First-principles data

compound & space group & case & functional & remark & highest Γ-point phonon frequency [1/cm] \\
\hline
BaNi2Ga2 & C2/m & - & PBEsol & without LO-TO splitting & 271 \\
cubic ordered Ge0.5Si2.5N4 & No. 216 & uniaxial strain ε = -0.8% along [111] & PBEsol & without LO-TO splitting & 969 \\
monoclinic ordered AlSb0.25As0.75 & No. 4 & - & HSE06 & without LO-TO splitting & 355 \\
monoclinic ordered Sn0.25Si0.125Ge0.625 & No. 8 & +3% biaxial strain parallel to (001) & vdW-DF2 & without LO-TO splitting & 297 \\